DD-PBE0 on r2SCAN geometries gives an extra Ru atom in organosilicate glass (SiCOH) with one methyl group to three Si (charge 0, mean over cells) (remark: not checked against measurements; the glass is a bond-switching model; a saddle is unconfirmed; a lower path may be missing) an energy barrier to migrate 10 Å from the most stable site of 2.17 eV.

r2SCAN+rVV10 on r2SCAN geometries gives interstitial Na in organosilicate glass (SiCOH) with a CH3/Si ratio of 2/3 (charge +1, mean over cells) (remark: not checked against measurements; the glass is a bond-switching model) an energy barrier to migrate 10 Å from the most stable site of 0.80 eV.